Calculated properties

r2SCAN gives Li₃Ni₃Sn₂ (R3m, rhombohedral) a formation energy of -0.28 eV/atom.

r2SCAN predicts that gadolinium oxycarbonate (Ama2, orthorhombic) has a formation energy of -2.99 eV/atom.

r2SCAN+rVV10 predicts that NaTeBr4 (Cccm) has a formation energy of -0.81 eV/atom.

r2SCAN gives ScRu2RhGa4 (R-3m) a formation energy of -0.54 eV/atom.

r2SCAN predicts that ZnCo₂Se₄ (Fd3̄m, cubic) has a formation energy of -0.46 eV/atom.

r2SCAN+U gives TlCuF₃ (I4/mcm, tetragonal) a formation energy of -1.94 eV/atom.

r2SCAN+rVV10 predicts that C10H16O5 (P-1) has a formation energy of -0.45 eV/atom.

r2SCAN gives FePd₈Pt₂ (C2/m, monoclinic) a formation energy of -0.09 eV/atom.